* Cl adsorbed on free-standing single-layer MoSi2N4: dielectric-dependent range-separated hybrid r2SCAN (remark: such values missed their lab check) (1+/0) charge transition level above the VBM 0.15 eV, (1+/0) charge transition level below the CBM 2.70 eV, ε(+1/0) vs. vacuum -5.88 eV, (0/1-) charge transition level above the VBM 1.09 eV, (0/1-) charge transition level below the CBM 1.76 eV, ε(0/-1) vs. vacuum -4.94 eV
* indium gallium zinc oxide in P2/m, N_O–V_In complex, Ga and Zn ordered in rows, charge +4, C1 symmetry, local vibrational mode: the 2nd highest of 5: DFT-r2SCAN (remark: the structure may be metastable in r2SCAN) proportion of the vibrational mode's kinetic energy localised on the nitrogen of the defect 0.58, mode kinetic energy fraction on O at 1.24 Å from the defect's N 0.25, mode kinetic energy fraction on O at 1.23 Å from the defect's N 0.14
* the aqueous cleavage of the Si-N bond of Si(NH2)3-NH2 (a cluster model of silicon nitride) by HO2⁻ (keeping its O-O bond), 3 further explicit waters, etchant at 1 mol/L, associative path: r2SCAN-D4/SMD//B3LYP-D4 (remark: this method missed its lab check; the change with temperature is unreliable; ωB97M-V's Si-N barriers are far below those from measured etch rates) log10 of the per-bond transition state theory rate in s⁻¹ at 80 °C in 1 M etchant 4.9
* klockmannite copper monoselenide in P63/mmc, r2SCAN structure: DFT-HSE06 specific Sharvin conductance, (0001) plane 0.140 ×10¹⁵ S/m², specific Sharvin conductance, (10-10) plane 0.370 ×10¹⁵ S/m², specific Sharvin conductance, (11-20) plane 0.375 ×10¹⁵ S/m², specific Sharvin conductance, (10-11) plane 0.364 ×10¹⁵ S/m²